Simulation summary

LAK on r2SCAN geometries predicts that an O atom (bonded to 1 In, 1 Ga and 1 Zn; 3.07 Å from the defect) at interstitial H (charge -1; as H on metal; nearest metals Zn at 1.6 Å, Zn at 1.8 Å, In at 2.7 Å, Zn at 3.2 Å and Zn at 3.6 Å) in amorphous InGaZnO4 quenched at 270 K/ps (remark: such values missed their lab check; a learned potential made the glass; the structure isn't a minimum in HSE06; usually not the lowest form at this charge) has a quadrupole coupling C_Q of ¹⁷O of 4.03 MHz.